Simulation summary

| Crystal | Symmetry | System | Functional | Remark | Result |
|---|---|---|---|---|---|
| AgCNO | P21/m, no. 11 | substitutional As impurity at the Ag site, 1-in-8 replacement | r2SCAN+rVV10 | - | substitution energy 1.90 eV |
| MoNbS6W | P3m1, no. 156 | substitutional Ta impurity at the Nb site, 1-in-4 replacement | r2SCAN+D3(BJ) | doubtful: the cells may differ in a second way, such as a distortion that only some of them made, so their differences needn't come from the stated change | substitution energy -0.05 eV |
| SrPtTeO6 | P312 | (11-20) surface, 10.5 Å film | TM | doubtful: it includes the strain energy of another functional's geometry | surface energy 1.61 J/m² |
| In7NP3As3 | Imm2 | Si substituting for In (site 7 of 7), 1 in 14 | PBEsol | - | substitution energy 0.53 eV |